Computed values

Within HSE, a substitutional gallium impurity at the aluminum site complexed with a substitutional lithium impurity at the aluminum site in aluminum nitride (charge +1, spin 3/2, about Cs symmetry, nucleus: Al with 4 N at 1.87 to 1.89 Å, 1.89 Å from the atom with the most spin, mean of 2 alike) (remark: the isotropic part lacks core polarization) is found to have a ²⁷Al Fermi contact coupling A_iso of -8.76 MHz and an axial part b of the aluminum-27 hyperfine interaction (A∥ = A_iso + 2b) of 0.39 MHz.